DFT results

compound & space group & theory & ΔH$_{f}$ [eV/atom] \\
\hline
In4Se3 & Pnnm & rev-vdW-DF2 & -0.43 \\